Calculated properties

crystal & symmetry & method & remark & energy relative to the P63/mmc phase [meV atom⁻¹] \\
\hline
Na2O & Fm-3m & GGA-PBEsol & doubtful: it includes the strain energy of another functional's geometry & -149.1 \\